DFT results

Rb2MgGaSb2 (space group Ibam, No. 72) was studied in r2SCAN+rVV10, where its average atomic basin volume of rubidium from Bader analysis equals 31.5 Å3, its average atomic basin volume of magnesium from Bader analysis equals 8.4 Å3, its average atomic basin volume of gallium from Bader analysis equals 22.2 Å3 and its average atomic basin volume of antimony from Bader analysis equals 53.1 Å3.